Computed values

According to SCAN, Ba2LuPO6 [No. 225] has an effective mass of electrons of 0.40 mₑ.

According to LDA, LiGeP [P3m1] has an effective mass of electrons of 0.41 mₑ.

At the LDA level, KNbTe2 [No. 187] shows an effective mass of electrons of 0.62 mₑ.

According to BEEF-vdW, Cd3PbSTe3 [No. 156] has an effective mass of electrons of 0.26 mₑ.

At the vdW-DF level, nickel niobate [No. 12] (remark: doubtful) shows an effective mass of electrons of 4.63 mₑ.

At the PBEsol level, Be2Zn3Se4Te [Imm2] shows an effective mass of electrons of 0.15 mₑ.

At the r2SCAN level, Mg6HfO8 [Fm-3m] shows an effective mass of electrons of 0.38 mₑ.

According to PBEsol, TiGeO4 [I-4m2] (+2.4% biaxial strain in the (001) plane, other dimensions held) (remark: doubtful) has an effective mass of electrons of 1.08 mₑ.